{"formula": "Al2 Ga1 N3", "sg": "Cm, #8", "case": "biaxial ε∥ = +0.75%, (010) plane", "xc": "PBEsol", "distance from Al to its farthest first-shell neighbor [Å]": 1.917, "perpendicular strain ε⊥ along the (010) normal [%]": -0.456}
{"formula": "tetragonal ZrO2", "case": "-3.6% equibiaxial strain in (001), other strain components zero", "xc": "PBE", "average nearest-neighbor distance ⟨dNN⟩ [Å]": 2.040, "shortest Zr–neighbor distance in the first coordination shell [Å]": 2.040, "distance from Zr to its farthest first-shell neighbor [Å]": 2.040}
{"formula": "rhodochrosite (MnCO3)", "case": "strained +4.5% in shear between [0001] and [11-20]", "xc": "PBE", "remark": "not the ground state", "average nearest-neighbor distance ⟨dNN⟩ [Å]": 1.470, "shortest Mn–neighbor distance in the first coordination shell [Å]": 2.166, "distance from Mn to its farthest first-shell neighbor [Å]": 2.257}
{"formula": "C1 N1 Nb1 Zr1", "sg": "P4mm, #99", "case": "uniaxially strained by -3% along [001]", "xc": "PBE", "mean transverse strain ε_trans [%]": 0.454}